First-principles data

Formula & Symmetry & System & Method & Remark & Result \\
\hline
SnGeO$_4$ & Cmmm & +3% isotropic strain within the (001) plane & PBEsol & - & E(ε) − E(0) 18.34 meV/atom; ⟨σ$_∥$⟩ (tension positive) 8.782 GPa \\
ZrSnTe$_4$ & - & 2D sheet, biaxially strained in plane by +2% & MACE-MPA-0 (machine-learned potential) & - & E(ε) − E(0) 5.308 meV/atom; average in-plane stress (tensile positive) 0.807 N/m \\
Ti$_2$Ga & P6$_3$/mmc & uniaxial strain ε = +2% along [11$\bar{2}$0] & PET-OMat-S (machine-learned potential) & - & E(ε) − E(0) 3.030 meV/atom; longitudinal stress in uniaxial tension (+) or compression (−) 2.998 GPa \\
Zn$_4$S$_3$Se & P3m1 & +2% isotropic strain within the (0001) plane & PET-OMat-S (machine-learned potential) & - & E(ε) − E(0) 6.881 meV/atom; ⟨σ$_∥$⟩ (tension positive) 2.547 GPa \\
BaPCl & Cc & -1% biaxial strain in the (001) plane & PBEsol & - & E(ε) − E(0) 1.018 meV/atom; ⟨σ$_∥$⟩ (tension positive) -0.510 GPa \\
hcp Au & P6$_3$/mmc & +0.5% isotropic strain within the (11$\bar{2}$0) plane & PBE & - & E(ε) − E(0) -0.289 meV/atom; ⟨σ$_∥$⟩ (tension positive) -0.280 GPa \\
zinc-blende CdS & F-43m & +3% shear strain between [001] and [110] & SevenNet-0 (machine-learned potential) & - & E(ε) − E(0) 1.332 meV/atom; τ$_{shear}$ 0.555 GPa \\
In$_2$Ga$_3$N$_5$ & R3m & -3.6% isotropic strain within the (0001) plane & GFN1-xTB (tight binding) & - & E(ε) − E(0) 21.23 meV/atom; ⟨σ$_∥$⟩ (tension positive) -6.897 GPa \\
ZnCdW$_2$O$_8$ & P2 & uniaxial strain ε = -1.6% along [100] & SevenNet-l3i5 (machine-learned potential) & - & E(ε) − E(0) 1.147 meV/atom; longitudinal stress in uniaxial tension (+) or compression (−) -1.825 GPa \\
In$_2$Al$_2$PAs$_3$ & Cm & uniaxial strain ε = -0.8% along [010] & PBEsol & - & E(ε) − E(0) 0.464 meV/atom; longitudinal stress in uniaxial tension (+) or compression (−) -0.744 GPa \\
SnSiO$_4$ & P2$_1$ & -0.8% isotropic strain within the (100) plane & MACE-MPA-0 (machine-learned potential) & - & E(ε) − E(0) 0.344 meV/atom; ⟨σ$_∥$⟩ (tension positive) -0.370 GPa \\
NaNbS$_2$ & P6$_3$/mmc & (10$\bar{1}$0) biaxial strain, ε$_∥$ = -3.6%, ε$_⊥$ = 0 & PBE & - & E(ε) − E(0) 31.57 meV/atom; ⟨σ$_∥$⟩ (tension positive) -8.131 GPa \\
ZnSiN2 & R3m & +3% biaxial strain in the (10-10) plane & PET-OMAD-S (machine-learned potential) & - & E(ε) − E(0) 19.09 meV/atom; ⟨σ$_∥$⟩ (tension positive) 9.187 GPa \\
WO3 & Pm-3m & -2.4% uniaxial strain along [111] & r²SCAN & - & E(ε) − E(0) 5.109 meV/atom; longitudinal stress in uniaxial tension (+) or compression (−) -4.708 GPa \\
InGa$_2$PAs$_2$ & P3m1 & uniaxial strain ε = +2% along [11$\bar{2}$0] & GFN1-xTB (tight binding) & - & E(ε) − E(0) 2.103 meV/atom; longitudinal stress in uniaxial tension (+) or compression (−) 1.390 GPa \\
AlInGa2O6 & P-3m1 & +1.5% biaxial strain in the (10-10) plane & PBE & - & E(ε) − E(0) 3.395 meV/atom; ⟨σ$_∥$⟩ (tension positive) 3.445 GPa \\
Pb$_6$S$_3$SeTe$_2$ & C2/m & +0.5% isotropic strain within the (100) plane & PBE & - & E(ε) − E(0) 0.414 meV/atom; ⟨σ$_∥$⟩ (tension positive) 0.436 GPa \\
antiperovskite Na$_3$OCl & - & -2% isotropic strain within the (001) plane & PBE & - & E(ε) − E(0) 3.848 meV/atom; ⟨σ$_∥$⟩ (tension positive) -1.696 GPa \\
CsRbCu2Hf2N4 & I-42m & +1.5% biaxial strain in the (001) plane & PET-OMAD-S (machine-learned potential) & - & E(ε) − E(0) 5.677 meV/atom; ⟨σ$_∥$⟩ (tension positive) 3.235 GPa \\
InAuAl$_2$P$_4$ & Pmm2 & uniaxial strain ε = -0.8% along [010] & MACE-MPA-0 (machine-learned potential) & - & E(ε) − E(0) 0.324 meV/atom; longitudinal stress in uniaxial tension (+) or compression (−) -0.591 GPa \\
LaCo$_3$B$_4$O$_{12}$ & R32 & +3% isotropic strain within the (0001) plane & SevenNet-l3i5 (machine-learned potential) & - & E(ε) − E(0) 13.94 meV/atom; ⟨σ$_∥$⟩ (tension positive) 7.253 GPa \\
In$_4$AlN$_5$ & C2/m & +1% isotropic strain within the (001) plane & PBEsol & - & E(ε) − E(0) 2.365 meV/atom; ⟨σ$_∥$⟩ (tension positive) 3.341 GPa \\
rutile VO$_2$ & - & shear strain of +2.25% between the [001] and [110] directions & CHGNet 0.3.0 (machine-learned potential) & doubtful: it relaxed to a cell whose proportions differ from the given one's by over 8% & E(ε) − E(0) 0.885 meV/atom; τ$_{shear}$ 1.178 GPa \\
In$_2$Ga$_2$PSbAs$_2$ & C2 & uniaxial strain ε = +0.5% along [010] & PBE & - & E(ε) − E(0) 0.112 meV/atom; longitudinal stress in uniaxial tension (+) or compression (−) 0.289 GPa \\